| Compound | Case | Method | Atomic spin population (Voronoi partitioning) [electrons] |
|---|---|---|---|
| 4H-silicon carbide | complex of a substitutional phosphorus impurity at the carbon site and a substitutional vanadium impurity at the silicon site, 4H polytype, charge 0, spin 1, on the quasi-cubic site of C and the quasi-cubic site of Si, about C3v symmetry, nucleus: Si with 3 C at 1.86 to 1.88 Å and 1 P at 2.15 Å, 3.72 Å from the atom with the most spin, mean of 3 alike | DD-PBE0 on HSE06 geometries | 0.013 |